DFT results

A surface Co atom (bonded to 9 Co, and to Cl and Hf of the adsorbate; 0.1 Å above the adsorbate-free surface's top heavy atom; one of 2 alike) beside intact adsorbed HfCp2Cl2 on clean Co(0001) surface (1.19 nm⁻² coverage) was studied in PBEsol ΔSCF on r2SCAN+rVV10 geometries (remark: its lab check passed, but had no case like this; about the mean of a spin-split line), where its XPS chemical shift of Co 2p3/2 from the substrate component equals -0.22 eV.